Compound	Space group	Method	Cell volume per atom [Å³/atom]
L11 CuPt	-	EAM (force field)	12.8
GeSSe	P3m1	PET-OMat-S+D3(BJ) (machine-learned potential)	21.2
NiPtSi2	Pmn21	SevenNet-l3i5 (machine-learned potential)	13.8
Cl3Cs2F3Si	Fmm2	SevenNet-l3i5 (machine-learned potential)	27.4